First-principles data

| formula | system | functional | remark | result |
|---|---|---|---|---|
| clean (101) face of TiO2 in the anatase structure | O atom (bonded to Ru, and to Ti of the surface; one of 2 alike) of intact adsorbed RuO4, adsorption density 0.86 nm⁻² | r²SCAN on r²SCAN+rVV10 geometries | less sure, as electrons probably drifted into a level that the hole pulls down | Bader charge of O with the core hole (hole charge included) -0.47 e; ΔN_Bader of the adsorbate (core-hole state minus ground state, overestimates charge transfer) 0.48 |
| wurtzite AlN with Mg on 8.33% of the cation sites and Si on 8.33% of the cation sites | (0001) film at +2% biaxial strain, one quasi-random Al40Mg4Si4N48 cell, lowest unconstrained path found for polarization reversal in 48 formula units | r²SCAN+rVV10 | - | volume per cation at the transition state 21.67 Å³; c/a ratio at the transition state 1.569; calculated band-gap energy (at the transition state) 3.50 eV |